Computed values

When the reaction Si-O + HF → Si-F + H-O of one molecule with one Si-O bond in amorphous SiOₓ with x = 1.5 (modelled as Si44O66) (at one 1.65 Å bond picked for a low transition state, with the attacked Si bonded to 3 O and 1 Si, and the leaving O to 2 Si at an angle of 136° to the bond, with the molecule beside it, before it reacts) is calculated with r²SCAN+rVV10 (remark: the glass is a bond-switching model), the leaving-group distance d(Si–O_lg) at the attacked Si is 1.67 Å, the Si–F_mol distance at the attacked Si is 3.84 Å, the distance d(F–H) between the molecule's F and the H being transferred is 0.95 Å and the distance between the leaving O and the transferred H is 1.73 Å.
We ran r²SCAN+rVV10 on the reaction Si-O + H2O → Si-OH + H-O of one molecule with one Si-O bond in amorphous SiO2 of ordinary density, built by bond switching (at one 1.62 Å bond picked as typical, with the attacked Si bonded to 4 O, and the leaving O to 2 Si at an angle of 157° to the bond, in the product) (remark: the glass is a bond-switching model) and found that its leaving-group distance d(Si–O_lg) at the attacked Si is 2.93 Å, its Si–O_mol distance at the attacked Si is 1.63 Å, its distance d(O–H) between the molecule's O and the H being transferred is 3.28 Å and its distance between the leaving O and the transferred H is 0.97 Å.